| Crystal | Case | Method | Remark | Defect level (+2/0) above E_V of a-InGaZnO4 [eV] |
|---|---|---|---|---|
| vacant O site near the boundary between non-crystalline SiO2 and non-crystalline InGaZnO4 (model 2) | distance from interface 1 into the amorphous SiO2: 1.7 Å | r²SCAN | one site in one model; includes a wider rearrangement of the stack; the same calculation in HSE06 missed its lab check | 1.47 |